First-principles data

Crystal  Symmetry  System  Theory  Remark  Result
monoclinic HfO2  No. 14  point defect C_i, in the growth that favours it most  r2SCAN with HSE06 band edges  further charges may be stable  formation energy with Fermi level in mid gap 4.90 eV
Ag6CoF12 (silver cobalt fluoride)  No. 148  -  DFT (r2SCAN)  -  volume 13.9 Å³ per atom
Ag2ZrF6  P42/mnm  (101) surface, ending in AgF over F  DFT (r2SCAN)  -  surface energy 0.24 J/m²
Li3TaO4 (lithium tantalum oxide)  No. 31  (110) slab, terminated by Li over O and Li  DFT (r2SCAN)  -  surface energy 0.55 J/m²
half-Heusler YNiBi  No. 216  (111) slab, terminated by Y over Ni, from the bulk band edges  hybrid DFT (HSE06)  -  ionization potential 3.15 eV
monoclinic ZrO2  No. 14  nearest-neighbor Sr_Zr–F_i pair  hybrid DFT (HSE06)  Sr_Zr–F_i(-1) can rearrange into a lower defect; the host may rearrange around Sr_Zr–F_i(-1); Sr_Zr–F_i can rearrange into a lower defect  transition level above valence band (-1/-3) 2.24 eV; transition level below conduction band (-1/-3) 2.96 eV
La2PbAt2  P-3m1  -  r2SCAN+rVV10  -  theoretical least direct gap 0.57 eV; theoretical band gap with spin-orbit coupling 0.00 eV
Cr5Se8  C2/m  (20-1) surface, ending in half a plane of Cr over 3 Se  DFT (r2SCAN)  -  work function 5.11 eV
K2SnSe3 (potassium tin selenide)  No. 2  (001) slab, terminated by Se over K, from the bulk band edges  hybrid DFT (HSE06)  -  electron affinity 2.76 eV
Co2Fe0.25Zr0.75Al  No. 225  random-alloy phase  DFT (r2SCAN)  -  mean nearest neighbour distances (Co–Fe) 2.49 Å; mean nearest neighbour distances (Co–Zr) 2.61 Å
defect chalcopyrite ZnGa2S4  -  -  DFT (r2SCAN)  -  energy of formation -0.89 eV per atom
Mg3Nb6O11 (magnesium niobium oxide)  No. 164  (10-10) slab, terminated by a half-occupied layer of O over MgO, from the bulk band edges  DFT (r2SCAN)  -  ionization potential 3.96 eV
zinc-blende GaAs  F-43m  N on As's site next to Se on As's site  hybrid DFT (HSE06)  the host may rearrange around N_As–Se_As(-1); shallow levels aren't counted  lowest stable charge -1 e
LaTa3O9 (lanthanum tantalum oxide)  No. 62  point defect H_i, in the growth that favours it most  r2SCAN with HSE06 band edges  -  formation energy with Fermi level in mid gap 0.01 eV
Ba19In9N9  C2/m  (001) surface, ending in 2 Ba over BaIn  r2SCAN+rVV10  -  work function 2.29 eV
LaAgW2O8 (lanthanum silver tungsten oxide)  No. 12  (11-1) slab, terminated by O over O, from the bulk band edges  hybrid DFT (HSE06)  -  electron affinity 3.96 eV
In1.25Gd0.75O3  Ia-3  random alloy  DFT (r2SCAN)  -  mean nearest neighbour distances (In–O) 2.21 Å; mean nearest neighbour distances (Gd–O) 2.30 Å
Mo2CoB2 (molybdenum cobalt boride)  No. 71  (011) slab, terminated by a half-occupied layer of Co over MoB  DFT (r2SCAN)  -  surface energy 3.77 J/m²
maricite-type AgMgVO4  -  silver-site terbium, equilibrated with the crystal's decomposition phases  r2SCAN with HSE06 band edges  further charges may be stable  formation energy with Fermi level at valence band top (charge +2) -1.10 eV; formation energy with Fermi level at valence band top (charge +1) 1.41 eV; formation energy with Fermi level at valence band top (charge 0) 4.20 eV
Zr-Ti-Ga compound Zr3Ti2Ga3  No. 193  single tellurium impurity atom  DFT (r2SCAN)  it replaces Ga  heat of solution at saturation -0.41 eV; change of volume 4.7 Å³ per solute atom
Na2ReBr6 (sodium rhenium bromide)  No. 148  -  r2SCAN+rVV10  -  exfoliation energy 11.7 meV/Å²; exfoliation energy 56 meV/atom; layer ionisation energy 6.85 eV
scheelite-type SrMoO4  I41/a  Li on Sr's site, in the growth that favours it most  r2SCAN with HSE06 band edges  -  formation energy with Fermi level in mid gap 0.93 eV
Mg3Ta6O11 (magnesium tantalum oxide)  No. 164  (01-11) slab, terminated by a half-occupied layer of Mg over Ta, from the bulk band edges  hybrid DFT (HSE06)  -  electron affinity 1.61 eV
Nb5Se8 (niobium selenide)  No. 12  -  r2SCAN+rVV10  -  exfoliation energy 27.5 meV/Å²; exfoliation energy 44 meV/atom; layer states at Fermi level 0.35 per eV per atom; layer work function 5.72 eV; layer thickness between outermost nuclei 10.07 Å